Q: What does r2SCAN give for In_Hf point defect close to the interface of amorphous HfO2 on amorphous In2O3 (at a depth of 0.4 Å in amorphous HfO2 from interface 1, 6-fold coordinated by O) (remark: one site in one model; a metastable level in HSE06; involves a charge at which the stack's own anions bond to each other; the same calculation in HSE06 missed its lab check)?
A: The (+1/0) charge transition level above the VBM of amorphous In2O3 is 0.78 eV.